Computed values

According to r2SCAN+rVV10, LiBaSbCl6 (No. 149) has a ΔHf of -1.90 eV atom⁻¹.

At the DFT-r2SCAN level, Na4Pu3SbS8 (No. 166) shows a ΔHf of -1.65 eV atom⁻¹.

According to r2SCAN+U, YFeO4 (No. 141) has a ΔHf of -2.19 eV atom⁻¹.

At the r2SCAN+rVV10 level, La5C2I9 (P-1) shows a ΔHf of -1.54 eV atom⁻¹.